Computed values

compound, system, theory, remark, adsorption energy before reaction (negative if bound) [eV]
bare siloxane-terminated α-quartz SiO2(0001), "reaction ZrCp(NMe2)3 → Zr(C5H5)(NMe2)2* + NMe2* (dissociative adsorption), calculated in a cell of 1.44 square nanometers", r2SCAN+rVV10, not checked against measurements, -0.67